Zr8Re (R-3), (0001) surface by r2SCAN => E_vac − EF 3.03 eV
HfW2O8 (P213), temperature: 300, mass of: W, mass: 28.0 by Boltzmann equation in r2SCAN+U, with W's mass set to 28 => mean fractional linewidth ⟨Γ/ω⟩ at T = 300 K from the phonon BTE (r2SCAN+U, one element assigned a different mass) 10.73 %
Zr8O15 (P1) by r2SCAN with independent particles and G0W0's gap, where absorption reaches 1 per μm (remark: by direct transitions alone, 0.11 eV above the indirect gap) => photon energy at which the absorption coefficient reaches 1 μm⁻¹ 2.50 eV
Ba₂ErRuO₆ (Fm-3m) by r2SCAN => ρ_calc 7.39 g/cm^3, energy relative to the most stable decomposition products -76 meV per atom
thiospinel CoRh2S4 (Fd-3m) by r2SCAN+rVV10 => shear modulus 52 GPa, modulus of elasticity in tension 134 GPa
Sc₂Ni₂₀ZnB₆ (Fm-3m) by r2SCAN => ρ_calc 8.02 g/cm^3, energy relative to the most stable decomposition products -6 meV per atom, cohesive energy of the solid 5.20 eV per atom, electronic density of states at the Fermi level N(EF) 0.40 per eV per atom
LaCo₂Ga (Pmma) by r2SCAN => formation enthalpy -0.29 eV per atom
Ba3(PO4)2 (R-3m), temperature: 300 by Boltzmann equation in PET-MAD, on a structure that the potential relaxed and DFT didn't => coherence (tunnelling) conductivity normalised to total κL at 300 K (BTE, MLIP force constants) 12.87 %, MLIP-BTE ratio of four-phonon to total scattering for heat-conducting modes at T = 300 K 13.6 %, Λ at κ_cum/κL = 0.5 (MLP-based phonon BTE, 300 K) 11.8 nm, BTE-calculated a-axis lattice thermal conductivity κL at T = 300 K using a machine learning potential (MLP) 1.64 W/m·K, MLIP-BTE κl ∥ b at 300 K 1.64 W/m·K, κph ∥ c (300 K, BTE, ML potential) 2.15 W/m·K
SrTa₂O₆ (P4/mmm) by r2SCAN => magnetic moment 0.00 Bohr magnetons per atom
Hf₃S₄ (Pm-3m) by r2SCAN => average volume per atom 19.0 Å³/atom
K₃Bi₃Ti₄V₂O₁₈ (Pm) by r2SCAN, at 0 K, by one route => spontaneous polarization Ps 125.4 μC/cm2
Sb₄B₃N₃Te₃(0001) slab (P3) by r2SCAN+rVV10 => E_surf 0.13 J/m^2
Sc2Ti3Sn3 (P63/mcm) by r2SCAN => magnetic moment 0.00 Bohr magnetons per atom
Cu₂HgTiS₄ (P-42m) by r2SCAN => magnetic moment 0.00 Bohr magnetons per atom
CrNiAs₂ (P-3m1) by r2SCAN => magnetic moment 0.00 Bohr magnetons per atom
ScBeSi (I41md) by phonons alone in r2SCAN, at 300 K => r2SCAN electron mean free path at 300 K, including any spin-orbit correction 8.3 nm, phonon contribution to the electrical resistivity at 300 K 17.03 μΩ·cm
Ba₃Bi₄O₁₂ (Im-3m) by r2SCAN+rVV10 => average volume per atom 16.3 Å³/atom
La₆Ir₂O (P2₁/c) by r2SCAN => bulk modulus B 53 GPa
MgAs₄ (P4₁2₁2) by HSEsol => formation enthalpy -0.30 eV per atom; vs lab value: formation enthalpy = -126 kJ/mol, or -0.261 eV/atom (298 K)
LuOBr (P4/nmm) by r2SCAN+rVV10 => magnetic moment 0.00 Bohr magnetons per atom
Ac4OsCI2 (P-3m1) by r2SCAN => ρ_calc 8.46 g/cm^3, energy relative to the most stable decomposition products 70 meV per atom, cohesive energy of the solid 4.77 eV per atom, electronic density of states at the Fermi level N(EF) 0.40 per eV per atom
MoTcSi (Pnma) by r2SCAN => bulk modulus B 247 GPa
CaOs₃PtSb₁₂ (R-3) by r2SCAN => shear modulus 66 GPa, modulus of elasticity in tension 163 GPa
Os₇Ga₁₂Al₁₂(110) slab (Pm-3) by r2SCAN (remark: may be polar) => E_surf 1.50 J/m^2
Au₃Hg (Pmma) by r2SCAN => vF (rms) 10.00 10⁵ m/s, Drude plasma frequency for E ∥ a 5.98 eV, unscreened plasma frequency along b 5.10 eV, ωp (E ∥ c) 6.80 eV
Pt3P3S3Cl (Cc), (510) surface by r2SCAN => E_surf 0.70 J/m^2
Ca₂ZrTiO₆ (P2₁/c) by r2SCAN => magnetic moment 0.00 Bohr magnetons per atom
GaAsO₄ (I4₁md) by r2SCAN => ρ_calc 6.05 g/cm^3, energy relative to the most stable decomposition products 54 meV per atom, cohesive energy of the solid 4.44 eV per atom; vs lab value: GaAsO4 (hexagonal, P3121): density = 4.2 g/cm³ (calculated from X-ray cell)
DyPtAl (Pnma), (100) surface by r2SCAN => E_surf 1.48 J/m^2
A15 Nb₃Os (Pm-3n) by r2SCAN => ρ_calc 11.42 g/cm^3, energy relative to the most stable decomposition products -62 meV per atom, cohesive energy of the solid 7.12 eV per atom, electronic density of states at the Fermi level N(EF) 0.68 per eV per atom; vs lab value: density = 11.59 g/cm³
TlCuHfS₃ (Cmcm), temperature: 900, bands: hse06, carriers: holes, doping: 19 by strained cells' levels (r2SCAN, without spin-orbit coupling) => hole deformation potential 2.2 eV
ScCu₃Al₂ (P-3m1) by r2SCAN => magnetic moment 0.00 Bohr magnetons per atom